DFT results

* TiNb2MoN4 (space group #187), (11-20) face, 5.8-Å-thick slab: GGA-PBE surface energy per unit area 2.34 J/m^2